Relaxed structures from a DFT study of the C vacancy at the 30° Shockley partial in C (Fd-3m)

They can include metastable forms and reference structures, such as a clean host or a free molecule. Learned potentials proposed many of the starting structures, and made any amorphous part.

The defect in the dipole's cell (C575), relaxed in r2SCAN:
575
Lattice="13.4648 -12.3769 0.6472 12.7765 12.3769 -0.4994 0 0 10.0687" pbc="T T T"
C 7.854 5.922 -0.179
C 10.812 3.856 -0.058
C 16.626 4.377 -0.071
C 12.253 5.915 -0.055
C 16.613 5.909 -0.083
C 9.323 6.439 -0.112
C 18.059 6.424 -0.123
C 9.33 7.998 -0.097
C 9.403 1.784 -0.024
C 13.779 1.8 0.013
C 10.849 2.312 -0.017
C 15.217 2.319 -0.008
C 15.185 3.859 -0.041
C 12.266 4.372 -0.045
C 13.708 6.425 -0.05
C 13.714 7.966 -0.036
C 10.802 8.506 -0.042
C 15.167 8.472 -0.044
C 15.189 10.011 -0.008
C 10.832 10.06 0.003
C 12.316 10.56 0.031
C 8.116 -0.293 0.134
C 12.4 -0.261 0.086
C 9.508 0.238 0.076
C 13.834 0.256 0.067
C 8.142 -1.855 0.207
C 6.737 -3.946 0.314
C 6.734 -2.458 0.304
C 19.832 -2.295 0.34
C 5.281 -4.434 0.377
C 19.838 -3.847 0.368
C 3.849 -1.861 0.468
C 21.318 -1.806 0.513
C 21.319 -0.32 0.528
C 3.884 -0.282 0.56
C 2.503 0.252 0.623
C 2.63 1.816 0.742
C 25.874 -0.253 0.764
C 24.44 0.292 0.803
C 4.13 2.317 0.804
C 4.162 3.863 0.863
C 21.71 2.325 1.006
C 21.699 3.892 1.018
C 5.644 4.359 0.976
C 7.118 6.45 1.042
C 20.304 0.36 1.075
C 20.282 1.844 1.084
C 8.607 3.846 1.137
C 18.801 4.388 1.119
C 18.789 5.916 1.114
C 6.026 -0.438 1.202
C 7.183 1.745 1.154
C 8.639 2.296 1.186
C 17.392 2.329 1.208
C 13.004 3.857 1.224
C 17.361 3.866 1.176
C 10.069 4.37 1.176
C 14.451 4.37 1.215
C 10.058 5.921 1.164
C 14.437 5.909 1.205
C 11.521 6.434 1.196
C 15.886 6.42 1.186
C 11.527 7.984 1.212
C 15.887 7.953 1.194
C 12.993 8.488 1.231
C 14.583 -0.257 1.334
C 18.96 -0.234 1.328
C 11.659 0.252 1.334
C 16.018 0.263 1.308
C 11.595 1.796 1.266
C 15.959 1.806 1.252
C 13.039 2.314 1.259
C 13.024 10.032 1.273
C 14.486 10.541 1.277
C 11.761 -10.524 1.384
C 13.213 -10.02 1.386
C 13.245 -8.479 1.43
C 14.706 -7.971 1.447
C 13.235 -3.859 1.442
C 13.201 -2.317 1.408
C 10.288 -1.816 1.419
C 14.644 -1.8 1.399
C 10.228 -0.271 1.361
C 7.346 0.202 1.351
C 10.358 -7.964 1.475
C 10.356 -6.429 1.483
C 14.714 -6.428 1.465
C 11.803 -5.913 1.462
C 16.177 -5.919 1.496
C 11.789 -4.375 1.452
C 16.167 -4.372 1.485
C 8.887 -3.885 1.498
C 17.628 -3.853 1.523
C 8.861 -2.347 1.465
C 17.6 -2.305 1.476
C 19.063 -1.767 1.509
C 19.116 -6.451 1.618
C 7.46 -5.946 1.564
C 7.452 -4.423 1.558
C 6.008 -1.911 1.55
C 20.585 -4.358 1.682
C 4.557 -3.92 1.658
C 4.571 -2.395 1.672
C 22.059 -3.837 1.791
C 22.07 -2.255 1.836
C 4.737 0.212 1.793
C 23.551 -1.738 1.909
C 1.781 -0.268 1.862
C 0.361 0.266 1.897
C 23.727 -0.169 2.027
C 4.865 1.765 2.058
C 22.446 1.904 2.228
C 6.386 2.248 2.303
C 6.385 3.825 2.284
C 20.97 4.399 2.297
C 7.854 5.924 2.337
C 19.539 2.359 2.377
C 19.526 3.885 2.359
C 7.858 4.358 2.354
C 16.629 4.375 2.443
C 16.614 5.909 2.431
C 9.322 6.443 2.4
C 18.061 6.424 2.39
C 9.328 8.005 2.415
C 18.161 0.279 2.536
C 9.394 1.783 2.495
C 13.782 1.8 2.528
C 18.118 1.823 2.465
C 10.846 2.31 2.5
C 15.22 2.317 2.506
C 10.811 3.855 2.458
C 15.186 3.858 2.473
C 12.266 4.371 2.471
C 12.253 5.916 2.46
C 13.709 6.426 2.465
C 13.716 7.968 2.478
C 10.799 8.513 2.462
C 15.172 8.474 2.471
C 15.201 10.016 2.505
C 10.826 10.07 2.514
C 12.309 10.562 2.544
C 13.916 -10.544 2.631
C 12.407 -0.261 2.601
C 16.748 -0.249 2.582
C 9.469 0.24 2.606
C 13.841 0.257 2.581
C 11.063 -10.001 2.681
C 15.388 -10.033 2.655
C 11.083 -8.459 2.715
C 15.426 -8.49 2.706
C 12.53 -7.958 2.702
C 12.532 -6.422 2.716
C 13.985 -5.911 2.719
C 9.617 -4.39 2.744
C 13.971 -4.371 2.71
C 11.057 -3.866 2.711
C 15.424 -3.857 2.721
C 11.026 -2.325 2.678
C 15.389 -2.315 2.682
C 8.119 -1.837 2.728
C 12.461 -1.805 2.655
C 16.835 -1.792 2.687
C 8.025 -0.302 2.661
C 16.9 -7.988 2.755
C 8.187 -6.45 2.798
C 16.91 -6.436 2.774
C 9.63 -5.924 2.755
C 18.38 -5.925 2.839
C 18.375 -4.363 2.824
C 6.717 -3.904 2.834
C 6.701 -2.357 2.824
C 5.278 -4.425 2.892
C 19.848 -3.83 2.893
C 19.835 -2.262 2.873
C 3.883 -1.86 2.981
C 21.346 -1.732 3.121
C 3.989 -0.302 3.063
C 2.55 0.247 3.121
C 25.857 -0.25 3.279
C 24.42 0.298 3.309
C 2.642 1.812 3.253
C 4.136 2.309 3.316
C 4.165 3.861 3.377
C 21.356 -0.258 3.541
C 21.692 2.363 3.512
C 21.693 3.906 3.53
C 5.645 4.358 3.492
C 20.21 0.407 3.639
C 20.256 1.88 3.638
C 18.796 4.394 3.639
C 18.787 5.919 3.628
C 7.119 6.449 3.559
C 7.161 1.738 3.681
C 8.632 2.29 3.705
C 17.384 2.332 3.729
C 8.603 3.843 3.654
C 13.004 3.857 3.739
C 17.357 3.869 3.694
C 10.068 4.368 3.692
C 14.451 4.37 3.73
C 10.058 5.92 3.678
C 14.437 5.909 3.72
C 11.521 6.434 3.709
C 15.884 6.419 3.702
C 11.53 7.983 3.724
C 15.886 7.951 3.711
C 12.995 8.487 3.744
C 18.903 -0.216 3.81
C 11.663 0.252 3.842
C 16.009 0.263 3.831
C 11.596 1.797 3.781
C 15.954 1.807 3.771
C 13.039 2.315 3.774
C 13.028 10.03 3.784
C 14.49 10.54 3.788
C 11.758 -10.524 3.914
C 13.211 -10.019 3.909
C 13.2 -2.317 3.926
C 10.29 -1.816 3.93
C 14.642 -1.8 3.918
C 10.235 -0.27 3.868
C 14.578 -0.257 3.855
C 7.271 0.2 3.935
C 13.245 -8.478 3.951
C 10.357 -7.958 3.993
C 14.705 -7.97 3.966
C 10.356 -6.426 4.002
C 14.714 -6.427 3.984
C 11.803 -5.911 3.98
C 16.177 -5.918 4.014
C 11.789 -4.374 3.97
C 16.166 -4.371 4.003
C 8.887 -3.885 4.008
C 13.234 -3.858 3.959
C 17.628 -3.849 4.042
C 8.863 -2.347 3.976
C 17.594 -2.302 3.996
C 19.049 -1.751 4.025
C 19.117 -6.451 4.134
C 7.459 -5.945 4.071
C 7.452 -4.422 4.063
C 20.589 -4.359 4.2
C 4.552 -3.923 4.178
C 4.561 -2.402 4.207
C 5.982 -1.908 4.16
C 22.069 -3.855 4.31
C 22.099 -2.304 4.375
C 23.591 -1.798 4.433
C 1.791 -0.27 4.365
C 4.658 0.218 4.376
C 0.37 0.265 4.401
C 5.97 -0.435 4.523
C 23.688 -0.234 4.557
C 22.271 0.317 4.64
C 4.844 1.774 4.587
C 22.371 1.86 4.738
C 6.379 2.259 4.823
C 6.382 3.827 4.803
C 20.964 4.413 4.818
C 19.528 2.383 4.912
C 19.517 3.905 4.886
C 7.857 4.357 4.871
C 7.855 5.921 4.853
C 16.612 5.91 4.948
C 9.326 6.435 4.917
C 18.057 6.426 4.906
C 9.337 7.988 4.933
C 9.403 1.784 5.009
C 13.778 1.801 5.046
C 18.112 1.833 4.988
C 10.849 2.312 5.015
C 15.214 2.32 5.024
C 10.813 3.855 4.974
C 15.183 3.859 4.99
C 12.267 4.372 4.987
C 16.624 4.379 4.96
C 12.254 5.915 4.976
C 13.709 6.425 4.982
C 13.715 7.965 4.995
C 10.812 8.495 4.984
C 15.167 8.471 4.988
C 10.851 10.039 5.033
C 15.189 10.011 5.024
C 13.921 -10.546 5.146
C 12.399 -0.261 5.119
C 16.75 -0.245 5.108
C 9.509 0.238 5.11
C 13.833 0.257 5.099
C 18.173 0.29 5.066
C 12.326 10.551 5.06
C 11.046 -10.01 5.2
C 15.392 -10.035 5.17
C 11.071 -8.473 5.233
C 15.428 -8.492 5.221
C 12.524 -7.963 5.22
C 12.53 -6.424 5.234
C 13.983 -5.913 5.237
C 13.97 -4.372 5.228
C 11.055 -3.864 5.229
C 15.424 -3.857 5.239
C 11.023 -2.324 5.196
C 15.387 -2.314 5.2
C 8.142 -1.855 5.24
C 12.458 -1.804 5.172
C 16.834 -1.79 5.207
C 8.116 -0.293 5.167
C 16.901 -7.99 5.271
C 8.184 -6.438 5.315
C 16.911 -6.437 5.29
C 9.628 -5.918 5.273
C 9.615 -4.386 5.261
C 18.377 -4.361 5.34
C 6.736 -3.945 5.346
C 6.734 -2.458 5.337
C 18.381 -5.925 5.356
C 5.28 -4.433 5.407
C 19.85 -3.828 5.409
C 19.847 -2.251 5.393
C 3.849 -1.861 5.5
C 21.378 -1.766 5.636
C 3.884 -0.283 5.592
C 2.503 0.251 5.655
C 25.878 -0.259 5.79
C 24.463 0.273 5.825
C 2.631 1.816 5.776
C 4.131 2.316 5.838
C 21.53 -0.208 5.918
C 4.162 3.863 5.897
C 21.674 2.393 6.039
C 5.644 4.358 6.01
C 21.687 3.914 6.051
C 18.782 5.933 6.147
C 7.12 6.445 6.074
C 6.025 -0.438 6.235
C 7.183 1.744 6.188
C 20.232 1.914 6.164
C 8.639 2.295 6.22
C 17.374 2.341 6.246
C 8.607 3.844 6.17
C 17.351 3.879 6.211
C 10.07 4.367 6.209
C 14.45 4.372 6.249
C 18.787 4.419 6.155
C 10.061 5.915 6.196
C 14.437 5.91 6.238
C 11.524 6.429 6.229
C 15.885 6.421 6.22
C 11.535 7.974 6.245
C 15.887 7.954 6.228
C 16 0.266 6.348
C 11.594 1.797 6.3
C 15.947 1.811 6.288
C 13.038 2.315 6.293
C 13.003 3.857 6.258
C 12.998 8.483 6.265
C 13.032 10.026 6.307
C 14.49 10.538 6.311
C 11.758 -10.537 6.423
C 13.212 -10.024 6.423
C 13.199 -2.317 6.443
C 14.64 -1.8 6.435
C 10.228 -0.271 6.395
C 14.574 -0.256 6.371
C 18.89 -0.209 6.353
C 7.346 0.202 6.385
C 11.659 0.253 6.368
C 13.244 -8.482 6.466
C 10.354 -7.956 6.51
C 14.705 -7.973 6.482
C 10.356 -6.425 6.519
C 14.714 -6.429 6.5
C 11.802 -5.911 6.497
C 16.177 -5.919 6.53
C 11.789 -4.374 6.487
C 16.166 -4.371 6.52
C 8.887 -3.883 6.532
C 13.234 -3.858 6.476
C 8.861 -2.345 6.499
C 17.595 -2.302 6.512
C 10.288 -1.815 6.453
C 19.052 -1.752 6.544
C 20.219 0.436 6.495
C 7.457 -5.937 6.598
C 7.451 -4.418 6.592
C 17.628 -3.85 6.559
C 6.008 -1.911 6.584
C 19.117 -6.453 6.651
C 20.592 -4.366 6.714
C 4.556 -3.919 6.691
C 4.571 -2.395 6.705
C 22.076 -3.87 6.824
C 4.736 0.212 6.827
C 22.11 -2.325 6.879
C 23.613 -1.818 6.946
C 1.784 -0.27 6.895
C 0.367 0.261 6.93
C 23.748 -0.254 7.065
C 22.37 0.276 7.126
C 4.865 1.764 7.092
C 22.398 1.855 7.235
C 6.386 2.246 7.337
C 6.385 3.822 7.319
C 20.963 4.423 7.334
C 19.51 2.451 7.407
C 19.506 3.938 7.397
C 7.858 4.354 7.388
C 7.855 5.917 7.37
C 9.327 6.43 7.435
C 18.057 6.432 7.428
C 9.394 1.783 7.53
C 18.1 1.847 7.502
C 10.846 2.31 7.535
C 15.215 2.321 7.544
C 10.811 3.854 7.494
C 15.183 3.861 7.51
C 12.266 4.371 7.506
C 16.624 4.381 7.48
C 12.254 5.915 7.496
C 16.612 5.914 7.468
C 13.71 6.425 7.501
C 9.337 7.979 7.45
C 13.717 7.966 7.515
C 10.812 8.49 7.504
C 15.172 8.474 7.507
C 15.202 10.015 7.541
C 12.405 -0.26 7.637
C 16.729 -0.244 7.627
C 9.469 0.24 7.641
C 13.837 0.258 7.618
C 18.125 0.284 7.572
C 13.779 1.802 7.565
C 10.85 10.033 7.553
C 12.323 10.548 7.582
C 13.918 -10.548 7.665
C 11.055 -10.012 7.709
C 15.389 -10.035 7.689
C 11.075 -8.474 7.746
C 15.426 -8.492 7.74
C 12.525 -7.964 7.735
C 13.97 -4.372 7.745
C 11.057 -3.864 7.746
C 11.026 -2.324 7.713
C 15.387 -2.315 7.717
C 12.46 -1.804 7.69
C 16.832 -1.79 7.723
C 8.025 -0.301 7.696
C 16.9 -7.989 7.789
C 8.186 -6.439 7.834
C 12.53 -6.425 7.75
C 16.911 -6.437 7.807
C 9.63 -5.918 7.79
C 13.983 -5.913 7.753
C 9.618 -4.387 7.779
C 15.423 -3.858 7.756
C 8.119 -1.836 7.763
C 18.381 -5.927 7.872
C 5.276 -4.421 7.929
C 18.378 -4.364 7.855
C 6.717 -3.902 7.87
C 19.853 -3.837 7.921
C 6.701 -2.356 7.859
C 19.856 -2.268 7.899
C 3.884 -1.861 8.017
C 21.396 -1.788 8.119
C 3.989 -0.303 8.098
C 2.55 0.246 8.156
C 20.28 0.425 8.198
C 25.873 -0.26 8.32
C 21.603 -0.229 8.316
C 2.642 1.81 8.287
C 24.459 0.267 8.354
C 4.136 2.308 8.35
C 4.165 3.859 8.411
C 21.689 2.388 8.533
C 5.644 4.356 8.525
C 20.266 1.898 8.576
C 21.694 3.909 8.561
C 7.118 6.442 8.591
C 7.161 1.738 8.715
C 8.632 2.29 8.74
C 8.603 3.842 8.69
C 17.355 3.875 8.733
C 10.068 4.367 8.729
C 18.792 4.411 8.678
C 10.059 5.918 8.717
C 18.784 5.929 8.67
C 11.522 6.431 8.75
C 15.884 6.42 8.739
C 15.885 7.952 8.748
C 18.973 -0.212 8.796
C 11.596 1.797 8.817
C 15.953 1.81 8.81
C 13.038 2.315 8.81
C 17.382 2.338 8.765
C 13.004 3.857 8.776
C 14.45 4.371 8.767
C 14.436 5.909 8.757
C 11.531 7.979 8.767
C 12.996 8.485 8.784
C 13.03 10.028 8.824
C 14.491 10.539 8.826
C 11.756 -10.541 8.939
C 13.21 -10.024 8.94
C 10.235 -0.27 8.903
C 14.577 -0.256 8.895
C 11.662 0.253 8.878
C 16.007 0.265 8.87
C 13.242 -8.482 8.983
C 10.357 -7.957 9.024
C 14.704 -7.972 8.999
C 10.357 -6.426 9.035
C 14.714 -6.429 9.017
C 11.803 -5.911 9.014
C 16.177 -5.919 9.047
C 11.789 -4.374 9.004
C 16.167 -4.37 9.036
C 8.887 -3.884 9.044
C 13.234 -3.858 8.994
C 8.863 -2.346 9.011
C 13.2 -2.317 8.961
C 17.603 -2.298 9.022
C 10.289 -1.815 8.965
C 14.642 -1.8 8.954
C 19.071 -1.755 9.045
C 7.27 0.2 8.97
C 7.459 -5.941 9.109
C 7.452 -4.42 9.101
C 17.631 -3.85 9.073
C 19.116 -6.455 9.167
C 20.588 -4.373 9.23
C 4.552 -3.922 9.216
C 4.561 -2.402 9.243
C 5.982 -1.908 9.196
C 22.071 -3.876 9.336
C 22.093 -2.342 9.379
C 1.793 -0.271 9.404
C 4.658 0.218 9.411
C 0.373 0.263 9.439
C 23.595 -1.815 9.464
C 5.97 -0.435 9.559
C 23.703 -0.254 9.591
C 22.287 0.274 9.629
C 4.844 1.774 9.622
C 22.376 1.831 9.751
C 6.382 3.827 9.837
C 6.379 2.259 9.857
C 19.554 2.353 9.91
C 19.531 3.887 9.906
C 7.857 4.358 9.907
C 20.972 4.401 9.85
C 18.134 1.825 10.014
C 16.776 -0.247 10.132
C 18.222 0.29 10.076
C 13.921 -10.547 10.178
C 11.047 -10.021 10.223
C 15.391 -10.036 10.204
C 11.023 -2.324 10.23
C 15.393 -2.313 10.233
C 12.459 -1.804 10.207
C 16.846 -1.789 10.237
C 11.071 -8.479 10.261
C 15.427 -8.493 10.255
C 12.523 -7.966 10.252
C 16.9 -7.991 10.305
C 12.529 -6.426 10.267
C 16.91 -6.44 10.323
C 9.629 -5.921 10.307
C 13.984 -5.913 10.27
C 9.616 -4.387 10.296
C 13.972 -4.371 10.261
C 11.055 -3.865 10.263
C 15.426 -3.857 10.272
C 8.187 -6.444 10.353
C 18.378 -5.93 10.389
C 18.373 -4.372 10.372
